{"compound": "ordered Sc₀.₅Al₀.₅N", "space_group": "I4₁/amd, no. 141", "system": "-4.5% (110) biaxial strain", "method": "r2SCAN", "ΔE vs. the undeformed cell [meV atom⁻¹]": 79.73, "direction-averaged in-plane stress σip (positive for tension) [GPa]": -29.97}
{"compound": "AlGaSb2O8", "space_group": "P2", "system": "+1% biaxial strain in the (001) plane", "method": "PBEsol", "ΔE vs. the undeformed cell [meV atom⁻¹]": 2.287, "direction-averaged in-plane stress σip (positive for tension) [GPa]": 3.476}
{"compound": "cubic cadmium(II) selenide", "space_group": "F-43m, no. 216", "system": "under biaxial strain of +3% in the (111) plane, other dimensions fixed", "method": "bond-order (force field)", "ΔE vs. the undeformed cell [meV atom⁻¹]": 17.88, "direction-averaged in-plane stress σip (positive for tension) [GPa]": 3.243}
{"compound": "ordered Si₀.₅Ge₀.₂₅Sn₀.₂₅", "space_group": "Fmm2, no. 42", "system": "+1.5% [001] uniaxial strain, lateral dimensions fixed", "method": "OFR2", "ΔE vs. the undeformed cell [meV atom⁻¹]": 1.384, "tension-positive uniaxial stress [GPa]": 1.929}